Calculated properties

sodium nickel oxide in P2_1/c, monoclinic, (010) surface plane, 4.5 Å slab by r2SCAN+rVV10 => theoretical Eg 0.16 eV
Br2CdCl2Rb2 in I4/mmm, tetragonal, (100) surface plane, 10.4 Å slab by HSE => theoretical Eg 4.04 eV
In2S4Te in I4/m, tetragonal by SCAN => theoretical Eg 1.76 eV
Mg4YAg in Pmma, (001) surface, 15.3 Å film by HSE => theoretical Eg 0.00 eV